First-principles data

* Sc₃AuN in Imma, #74: DFT-r2SCAN volume per atom 16.8 Å³/atom